compound  symmetry  method  DOS near EF (about ±0.2 eV) [states/eV per atom]  avg. Fermi velocity vF [10⁵ m/s]
Sc2SbTe  R3m, no. 160  DFT (LDA)  0.647  3.077